DFT results

According to r2SCAN meta-GGA, ZrSi₂N₄ (space group P3̄m1) has a formation energy of -1.20 eV per atom.
According to r2SCAN+U, Fe₂Ga₂VO₈ (space group P2₁/m) has a formation energy of -2.03 eV per atom.
According to r2SCAN meta-GGA, NaSmAu₅Al₆ (space group I4mm) has a formation energy of -0.56 eV per atom.
At the r2SCAN meta-GGA level, Ra8C3P3 (space group R-3m) shows a formation energy of -0.51 eV per atom.
At the r2SCAN+rVV10 level, FeIn₂SiSe₆ (space group P1̄) shows a formation energy of -0.48 eV per atom.
According to HSE06 hybrid DFT, Fe₃CrO₆ (space group Cm) has a formation energy of -1.88 eV per atom.
At the r2SCAN meta-GGA level, Sc3Fe3Si2B (space group P-62m) shows a formation energy of -0.46 eV per atom.
Experiment gives Sc2O3 (cubic, Ia-3) a formation enthalpy of -1909 kJ/mol. At the r2SCAN meta-GGA level, scandia (space group Immm) shows a formation energy of -3.78 eV per atom.
At the r2SCAN meta-GGA level, GeRu₂O₅ (space group Pmn2₁) shows a formation energy of -1.27 eV per atom.
According to r2SCAN+rVV10, GaAlTeS (space group P63mc) has a formation energy of -0.64 eV per atom.
At the r2SCAN meta-GGA level, Ba3Zn3N4 (space group P-1) shows a formation energy of -0.37 eV per atom.
According to r2SCAN meta-GGA, AlMo₂N₅ (space group P3̄) (non-spin-polarized) has a formation energy of -0.65 eV per atom.
According to r2SCAN meta-GGA, Np₃Si (space group I4/mmm) has a formation energy of -0.25 eV per atom.
At the r2SCAN+rVV10 level, AlSiNSeF₂ (space group Cc) shows a formation energy of -2.23 eV per atom.
At the r2SCAN meta-GGA level, Fe₅PdGa₆ (space group Immm) (non-spin-polarized) shows a formation energy of 0.09 eV per atom.
At the r2SCAN meta-GGA level, Ni₃Mo₂N₄ (space group P2/m) shows a formation energy of -0.26 eV per atom.
According to r2SCAN+rVV10, Ag₂TiNbS₄ (space group P6₃/mmc) has a formation energy of -0.95 eV per atom.
According to r2SCAN meta-GGA, Zr₆AlGe (space group F4₁32) has a formation energy of -0.32 eV per atom.
At the r2SCAN meta-GGA level, Ga₃WN₅ (space group P3m1) shows a formation energy of -0.48 eV per atom.
At the r2SCAN+rVV10 level, SnNbF6 (space group Immm) shows a formation energy of -2.98 eV per atom.
As measured, Mn2SiO4 (tephroite, Pnma) has a formation enthalpy of -1678.5 kJ/mol, or -2.4852 eV/atom (298 K). At the r2SCAN+U level, manganese(II) orthosilicate (space group I4̄2d) shows a formation energy of -2.52 eV per atom.
According to r2SCAN meta-GGA, Li2YbMgS3 (space group Pnma) has a formation energy of -1.78 eV per atom.
At the r2SCAN meta-GGA level, Sc₁₆O₂₃(O₂) (space group P1) (non-spin-polarized) shows a formation energy of -3.73 eV per atom.
According to r2SCAN meta-GGA, Mn₃BN (space group Cmcm) has a formation energy of -0.40 eV per atom.